DFT results

B1 MgO, Os_Mg center, charge +3, spin 3/2, about Oh symmetry, nucleus: Mg with 6 O at 2.03 to 2.18 Å, 3.06 Å from the atom with the most spin, mean of 12 alike / PBEsol on HSE06 geometries / ²⁵Mg NQCC -3.10 MHz / spin-up minus spin-down electron count in the atom's Voronoi cell 0.005 electrons